Relaxed structures from a DFT study of these cases:
- perovskite CaTiO3 with 4 Pb for Ca in 8 formula units; one quasi-random cell, stress-free
- perovskite PbTiO3; stress-free

They can include metastable forms, forms that only their symmetry keeps from distorting, and reference structures, such as a clean host or a free molecule. Many lattices were held, and may come from another functional. Learned potentials proposed many of the starting structures, and made any amorphous part.

A crystal, started in the perovskite structure (CaPbTi2O6), relaxed in PBEsol with the lattice free:
{"group": "P4_2mc", "cell": {"a": 7.596, "c": 8.456}, "sites": [["Ca", "2b", 0.5, 0.5, 0.4552], ["Ca", "2c", 0, 0.5, 0.9306], ["O", "4d", 0, 0.2507, 0.7513], ["O", "4d", 0, 0.2521, 0.2901], ["O", "4e", 0.2501, 0.5, 0.2983], ["O", "4e", 0.2606, 0.5, 0.747], ["O", "8f", 0.2277, 0.2922, 0.0194], ["Pb", "2a", 0, 0, 0.4593], ["Pb", "2c", 0, 0.5, 0.472], ["Ti", "8f", 0.2486, 0.2577, 0.2251]]}

A crystal, started in the perovskite structure (CaPbTi2O6), relaxed in r2SCAN+rVV10 with the lattice free:
{"group": "P4_2mc", "cell": {"a": 7.63, "c": 8.337}, "sites": [["Ca", "2b", 0.5, 0.5, 0.4621], ["Ca", "2c", 0, 0.5, 0.9346], ["O", "4d", 0, 0.2514, 0.2889], ["O", "4d", 0, 0.252, 0.7501], ["O", "4e", 0.2497, 0.5, 0.2978], ["O", "4e", 0.2629, 0.5, 0.7433], ["O", "8f", 0.2276, 0.2919, 0.0174], ["Pb", "2a", 0, 0, 0.4616], ["Pb", "2c", 0, 0.5, 0.4739], ["Ti", "8f", 0.249, 0.2577, 0.2266]]}

A crystal, started in the perovskite structure (CaPbTi2O6), relaxed in LDA with the lattice free:
{"group": "P4_2mc", "cell": {"a": 7.608, "c": 7.967}, "sites": [["Ca", "2b", 0.5, 0.5, 0.4687], ["Ca", "2c", 0, 0.5, 0.9388], ["O", "4d", 0, 0.2472, 0.2887], ["O", "4d", 0, 0.2581, 0.7429], ["O", "4e", 0.2492, 0.5, 0.2994], ["O", "4e", 0.2688, 0.5, 0.7349], ["O", "8f", 0.2237, 0.2922, 0.0108], ["Pb", "2a", 0, 0, 0.4752], ["Pb", "2c", 0, 0.5, 0.4843], ["Ti", "8f", 0.249, 0.2577, 0.2317]]}
